Au1 F6 Ta1 (R3̄) / DFT-HSE06 / calculated energy gap 3.6 eV
Al1 N1 Nb3 (Cmcm) / SCAN+rVV10 / calculated energy gap 0.0 eV
ordered Mg₀.₈Zn₀.₂S (R3m) / AK13 / calculated energy gap 4.2 eV
Ca2 Cl3 Cs2 F1 H2 (Cmme) / DD-r2SCANH / calculated energy gap 6.6 eV
IrCuZn6 (Pmm2) / HISS / calculated energy gap 0.0 eV
Fe3 Sn2 (R3̄m), +1.5% biaxial strain in the (0001) plane / PBEsol+DMFT / calculated energy gap 0.0 eV
Hf1 S6 Se2 Sn3 (P3m1) / HSE03 / calculated energy gap 1.0 eV
As4 B5 N1 (R3m) / r2SCAN-L / calculated energy gap 0.0 eV